Simulation summary

HSE06 + spin-orbit coupling run on Ti3Sn7O20 [Cmmm], electrons as charge carriers finished: thermoelectric power (TEP) at 300 K with doping of 1e+18 per cubic centimetre = -553 μV/K, thermoelectric power (TEP) at 300 K with doping of 1e+19 per cubic centimetre = -357 μV/K, thermoelectric power (TEP) at 300 K with doping of 1e+20 per cubic centimetre = -178 μV/K, thermoelectric power (TEP) at 300 K with doping of 1e+21 per cubic centimetre = -63 μV/K